Within DFT (PBEsol), Cu2Sb-type MnAlGe (P4/nmm, no. 129) is found to have an aggregate shear-wave velocity VS of 3.311 km/s and a Debye temperature from elastic constants of 452.5 K.
Au substituting for Nb in LiNbO2 (P63/mmc) (1 in 8) was studied in mBJ, where its calculated HOMO-LUMO gap equals 0.421 eV.
a (100)-oriented Nb2Se surface (C2/m, no. 12) (20.8 Å thick) was studied in hybrid DFT (HSE06), where its calculated Eg equals 0.00 eV.
Within DFT (PBEsol), Pt3Pd2 (I4/mmm, no. 139) (remark: without LO-TO splitting) is found to have a highest Γ-point phonon frequency of 209 1/cm.
Within optB88-vdW, Pt3ZnPbSb (Amm2, no. 38) (remark: doubtful: it includes the strain energy of another functional's geometry) is found to have an enthalpy of formation of -0.23 eV/atom.
A neutral Mg-on-La antisite (Mg_La) in MgLaNO (Pca21, no. 29) (32-atom supercell) was studied in DFT (r2SCAN) (remark: doubtful: the moment doesn't fit the electron count, so bands are partly filled on this k-mesh), where its total magnetic moment per cell equals 0.775 Bohr magnetons and its largest local magnetic moment (spin contribution) equals 0.193 Bohr magnetons.
Within hybrid DFT (HSE06), the (110) surface of Cr3C2 (Cmcm) (5.3 Å film) is found to have a work function of 4.17 eV.
Neutral O at an interstitial site (O_i) in HfIrRh2 (P4/mmm, no. 123) (32-atom supercell) was studied in r2SCAN+D3(BJ)-ATM, where its D(E) averaged from about 0.4 eV below to about 0.4 eV above EF equals 0.706 states/eV per atom.
An In dopant on a Sr site (In_Sr) in tetragonal perovskite SrRuO3 (I4/mcm, no. 140) (1 of 8 replaced) was studied in DFT (PBEsol), where its D(E) averaged from about 0.4 eV below to about 0.4 eV above EF equals 0.704 states/eV per atom, its total magnetic moment per cell equals 0.000 Bohr magnetons and its largest local magnetic moment (spin contribution) equals 0.000 Bohr magnetons.
An Al dopant on a Ga site (Al_Ga) (9-fold site) in Y4PtGa12 (Im-3m, no. 229) (1 of 24 replaced) was studied in hybrid DFT (HSE06), where its D(E) averaged from about 0.4 eV below to about 0.4 eV above EF equals 0.196 states/eV per atom.
Within hybrid DFT (HSE06), a Cd dopant on a Pd site (Cd_Pd) (site 2 of 4) in Pd9NiSn2 (P4/mmm, no. 123) (x_Cd = 11.1%) (remark: doubtful: the run may have ended in a false, metastable or unconverged electronic or spin state) is found to have a D(E) averaged from about 0.4 eV below to about 0.4 eV above EF of 0.255 states/eV per atom, a spin polarization P close to the Fermi level of -12.23 %, a total magnetic moment per cell of 1.815 Bohr magnetons and a largest local magnetic moment (spin contribution) of 1.532 Bohr magnetons.
Within optPBE-vdW, the (10-11) surface of Mg6Pt2Ag (P-3m1) (14.4 Å film) is found to have a work function of 3.85 eV.
A neutral vacant Al site (Vac_Al) in Al2Se5 (C2/m, no. 12) (42-atom supercell) was studied in DFT (LDA) (remark: doubtful), where its total magnetic moment per cell equals 0.000 Bohr magnetons and its largest local magnetic moment (spin contribution) equals 0.000 Bohr magnetons.
A S dopant on an As site (S_As) in CsKAs2P (Fmmm, no. 69) (1 of 12 replaced) was studied in r2SCAN0, where its calculated HOMO-LUMO gap equals 1.320 eV, its total magnetic moment per cell equals 1 Bohr magnetons and its largest local magnetic moment (spin contribution) equals 0.142 Bohr magnetons.
Within hybrid DFT (HSE06), a Cd dopant on a Ga site (Cd_Ga) (site 1 of 2) in BaGa4O7 (Pmn21, no. 31) (1 of 16 replaced) is found to have a calculated largest spacing between adjacent energy levels near the Fermi level of 2.321 eV, a calculated HOMO-LUMO gap of 1.939 eV, a total magnetic moment per cell of 1 Bohr magnetons and a largest local magnetic moment (spin contribution) of 0.763 Bohr magnetons.
Within LDA+SOC, a neutral vacant Y site (Vac_Y) in Mg3Y2Cu (R-3m, no. 166) (supercell size: 24 atoms, reference: pure elements) (remark: doubtful: it includes the strain energy of another functional's geometry) is found to have an E_form of 1.70 eV.